## α-quartz SiO2 (space group P3221), C on Si's site next to F on O's site, charge 0, spin 1/2, about C1 symmetry, nucleus: F with 1 Si at 1.58 Å, part of the defect, 2.85 Å from the atom with the most spin
HSE06 results
site spin magnetisation (Voronoi-cell integration): 0.002 electrons

## bare (111)-oriented Cu2O surface, ordered monolayer of the phosphonic acid C11H25O3P (R-PO(OH)2 → RPO3H* + H*, R = undecyl, H* on a surface anion), surface density 3.23 molecules per nm², 1 in each cell
rev-vdW-DF2 results
remark: this kind of calculation missed its lab check; such changes were mostly too negative; a non-stoichiometric surface may be more stable; includes a rearrangement of the surface
vacuum level shift ΔE_vac on coating, excluding band bending: -0.85 eV

## amorphous Si3N4 with NH2 and NH surface densities of 4.3 and 4.3 nm⁻², etch step (*N)3Si(NH2) + HF(g) + NH3(g) → (*N)3SiF + NH3(g) + NH3(g) (HF replacing NH2, with NH3 as the proton's relay), four-coordinate Si site, Si-N = 1.72/1.75/1.77/1.77 Å in the initial state, 1.72 Å bond dissociates, 1.16 nm² periodic cell
rev-vdW-DF2//r2SCAN+rVV10 results
remark: r2SCAN+rVV10 missed its lab check on barriers; its edge-sharing tetrahedra may be unusually reactive; one patch of a glass that a learned potential made; one site of one small amorphous model; the surface is metastable, as it has a lower form
energy of the transition state with respect to the infinitely separated reactants: -0.28 eV
activation energy of the reverse reaction starting from the adsorbed products: 1.32 eV

## amorphous GaZnO_x (Ga/Zn = 2/1), O atom (bonded to 3 Ga at 1.85 to 1.97 Å), pristine structure from quench run 2
HSE06 on r2SCAN geometries results
remark: such values missed their lab check; a learned potential made the glass
¹⁷O QCC (C_Q): 5.32 MHz

## indium phosphide (InP), Mg interstitial, charge +2, defect conc. 1E20 cm-3, w/o free-carrier scattering
PBEsol (partly with r2SCAN force constants) + T-matrix and Boltzmann transport results
remark: the same calculation in r2SCAN missed its lab check on dopants that give free carriers; the defect's scattering is probably a little low
LTC at 300 K with the defect modelled as massless and altering only the interatomic force constants: 26.9 W/m·K

## gas-phase reaction ZrCl3(NMe2) → ZrCl2(NMe2) + Cl
a collision-limit estimate on ωB97M-V//PBE0-D3(BJ) results
remark: not checked against measurements
log10 of an upper bound on the high-pressure rate constant in s⁻¹ at 200 °C: -37.1
log10 of an upper bound on the high-pressure rate constant in s⁻¹ at 300 °C: -27.7
log10 of an upper bound on the high-pressure rate constant in s⁻¹ at 400 °C: -21.1

## electron-induced loss of a singly charged hydrogen cation from gas-phase CuHF leaving neutral CuF and 2 free electrons
ωB97M-V//ωB97X-D3(BJ) results
remark: not checked against measurements
minimum energy thermochemically required for the reaction at 0 K: 15.35 eV

## scandium trialuminide (Al3Sc) (space group Pm-3m, no. 221), He interstitial migration, p(He) = 1 bar, dilute-solution approximation, compound formation neglected
r2SCAN + harmonic transition-state theory results
remark: not checked against measurements
base-10 logarithm of the permeability in atoms per meter per second at 100 °C: -38.9
base-10 logarithm of the permeability in atoms per meter per second at 400 °C: -14.2
base-10 logarithm of the permeability in atoms per meter per second at 800 °C: -2.7

## one HF molecule on free-standing monolayer 1H-WS2 with two S vacancies, one in each face and as close as they can be
r2SCAN+rVV10 results
remark: r2SCAN+rVV10 missed its lab check on the few such cases measured; the molecule can also react with the sheet
physisorption energy (negative if bound): -0.262 eV

## Ir(111), with a quarter layer of O in fcc hollows (2×2), after adsorbing 3.9 Cl per nm², reaction Cl(g) → Cl(surface), cell area 1.02 nm²
r2SCAN+rVV10 results
remark: this method missed its lab check
mean energy of reaction for building up this coverage from zero: -3.04 eV

## monoclinic ZrO2 (space group P21/c), interstitial C, charge -1, spin 1/2, about C1 symmetry, nucleus: Zr with 7 O at 2.05 to 2.34 Å and 1 C at 2.47 Å, 2.47 Å from the atom with the most spin
PBEsol on HSE06 geometries results
remark: this charge is never the stable one
⁹¹Zr nuclear quadrupole coupling constant (NQCC): -26.2 MHz
site spin magnetisation (Voronoi-cell integration): 0.109 electrons

## interstitial H in amorphous In-Ga-Zn oxide (In:Ga:Zn = 2:2:1), 168-atom sample no. 7, Fermi level at the conduction band minimum, against ½H2
r²SCAN results
remark: a learned potential made the glass; the activation energy is too high, to judge by measurements
combined formation (lowest) and long-range migration energy, E_f + Eb, in the +1 charge state: 0.12 eV